Simulation summary

## BaSrHfZrO6 (space group F-43m)
r2SCAN results
ρ_calc: 6.798 g/cc
average nearest-neighbor distance: 2.249 Å
cell parameter a: 8.326 Å
mean distance d_avg of the 6 nearest atoms from the Zr site: 2.089 Å

## tetragonal Y2TiAlO6 (space group P4/mmm)
PBE results
ρ_calc: 5.251 g/cc
average nearest-neighbor distance: 2.027 Å
cell parameter a: 3.805 Å
lattice constant c: 7.614 Å
mean distance d_avg of the 12 nearest atoms from the Y site: 2.692 Å